Simulation summary

Q: What does r²SCAN give for the (21-30) surface of wurtzite BAs (P63mc)?
A: The surface energy is 1.3 J/m².

Q: What does r²SCAN give for the cubic Nb7Zr (310) surface (Im-3m)?
A: The surface energy is 2.2 J/m².

Task: estimate the r2SCAN+rVV10 result for the rhombohedral Cu3RbSe2 (11-20) surface (R-3m) (remark: perhaps lowered by a distortion).
Answer: surface energy 0.2 J/m²

Q: What does r²SCAN give for the cubic InCa3Te4 (100) surface (Pm-3m)?
A: The surface energy is 0.3 J/m².

Task: estimate the r2SCAN+rVV10 result for the monoclinic Hg2CsCl5 (023) surface (P2_1/m).
Answer: surface energy 0.2 J/m²

Q: What does r²SCAN give for the monoclinic Cu5Li2S5 (31-1) surface (C2)?
A: The surface energy is 0.4 J/m².

Task: estimate the r²SCAN result for the orthorhombic InSCl (104) surface (Pbca).
Answer: surface energy 0.1 J/m²

Task: estimate the r²SCAN result for the (100) surface of ReCuAl2 (P4/mmm).
Answer: surface energy 2.1 J/m²